Ba2SrCaS4 (space group Cmmm)
functional: HSE06
density: 3.745 g/cm³
mean distance to the nearest neighbour: 3.058 Å
lattice constant a: 8.733 Å
lattice constant b: 12.34 Å
lattice constant c: 4.368 Å
mean distance from Sr to its 6 nearest neighbours: 3.137 Å

Cu3ScAl2SiSe8 (space group #81)
functional: r2SCAN
density: 4.577 g/cm³
mean distance to the nearest neighbour: 2.383 Å
lattice constant a: 5.621 Å
lattice constant c: 10.90 Å
mean distance from Sc to its 4 nearest neighbours: 2.566 Å
mean distance from Al to its 4 nearest neighbours: 2.405 Å

Sr4LiHgPd8Sb6 (space group #121)
functional: r2SCAN
density: 7.791 g/cm³
mean distance to the nearest neighbour: 2.808 Å
lattice constant a: 6.548 Å
lattice constant c: 21.27 Å
mean distance from Li to its 4 nearest neighbours: 2.616 Å
mean distance from Hg to its 4 nearest neighbours: 2.737 Å

ordered MgSe0.75S0.25 (space group #221)
functional: PBEsol
density: 3.895 g/cm³
mean distance to the nearest neighbour: 2.692 Å
lattice constant a: 5.384 Å
mean distance from Se to its 6 nearest neighbours: 2.692 Å
mean distance from S to its 6 nearest neighbours: 2.692 Å

Co2PdCuO (space group #123)
functional: PBEsol
density: 8.822 g/cm³
mean distance to the nearest neighbour: 2.045 Å
mean distance from Pd to its 2 nearest neighbours: 2.121 Å
mean distance from Co to its 2 nearest neighbours: 1.836 Å

Y8Co3CuS4 (space group #8)
functional: r2SCAN
density: 5.348 g/cm³
mean distance to the nearest neighbour: 2.652 Å
lattice constant a: 7.777 Å
lattice constant b: 7.761 Å
lattice constant c: 11.28 Å
β of the conventional cell: 99.94 °

Ni2Co5CuAl8 (space group #38)
functional: r2SCAN
density: 6.131 g/cm³
mean distance to the nearest neighbour: 2.459 Å
lattice constant a: 5.747 Å
lattice constant b: 5.698 Å
lattice constant c: 11.44 Å
mean distance from Cu to its 8 nearest neighbours: 2.514 Å

MgCdS2 (space group Cm)
functional: r2SCAN
density: 3.482 g/cm³
mean distance to the nearest neighbour: 2.469 Å
lattice constant a: 13.52 Å
lattice constant b: 4.083 Å
lattice constant c: 7.049 Å
β of the conventional cell: 100.1 °

Cs2Tl3I2Br3 (space group #12)
functional: HSE06
density: 4.899 g/cm³
mean distance to the nearest neighbour: 3.415 Å
lattice constant a: 18.08 Å
lattice constant b: 4.957 Å
lattice constant c: 12.82 Å
β of the conventional cell: 125.9 °

ordered In0.5Ga0.5BP2 (space group #1)
functional: PBEsol
density: 4.193 g/cm³
mean distance to the nearest neighbour: 2.092 Å
mean distance from P to its nearest neighbour: 2.004 Å

W2Mo4NbCrC8 (space group #8)
functional: r2SCAN
density: 9.991 g/cm³
mean distance to the nearest neighbour: 2.168 Å
lattice constant a: 11.64 Å
lattice constant b: 5.623 Å
lattice constant c: 5.817 Å
β of the conventional cell: 120.0 °

Rb2SrZn2Se2S2 (space group #8)
functional: r2SCAN
density: 4.006 g/cm³
mean distance to the nearest neighbour: 2.677 Å
lattice constant a: 16.07 Å
lattice constant b: 4.153 Å
lattice constant c: 8.138 Å
β of the conventional cell: 111.0 °